r²SCAN gives tetragonal AuAsN₂ [I4̄2d, tetragonal] a formation energy of 0.80 eV/atom.
r²SCAN gives orthorhombic InSbSe [Pnma, orthorhombic] a bulk modulus of 24 GPa.
r2SCAN+rVV10 gives Cd3BeSe4 [P-43m] a formation energy of -0.74 eV/atom.
r²SCAN gives orthorhombic MgNiGa₄ [Cmcm, orthorhombic] a shear modulus of 35 GPa and a Young's modulus of 92 GPa.
r²SCAN gives hexagonal GdPt₂Sn(0001) surface [P6₃/mmc, hexagonal] a surface energy of 1.36 J/m2.
r²SCAN predicts that interstitial N in MgCu5 [R32] (remark: sensitive to the k-mesh) has a binding energy of one added N atom of -0.97 eV.
r²SCAN predicts that a neutral O vacancy in CaPd3V4O12 [Im-3] has a change of the net moment by a vacancy of 0.00 μB.
the study of a defect (r2SCAN, against HSE06's band edges) predicts that interstitial Ni in SnNbO4 [Cm] has a defect's formation energy in mid-gap, under the growth that favours it of 1.03 eV and an interstitial's formation energy in mid-gap, from its element of 0.94 eV.